DFT results

Task: estimate the hybrid DFT (HSE06) result for MoPd5 in P-62m.
Answer: formation energy -0.08 eV per atom

Q: What does DFT (r2SCAN) give for VH4O2BrCl in Cm, No. 8 (remark: not the ground state)?
A: The formation energy is -1.24 eV per atom.

Q: What does DFT (r2SCAN) give for CuCaP in P63/mmc, No. 194?
A: The formation energy is -1.00 eV per atom.

Q: What does MS-PBEl give for Mg2SiSe4 in I-42m, No. 121 (remark: doubtful)?
A: The direction-averaged hole mass mh (harmonic mean) is 1.401 m0.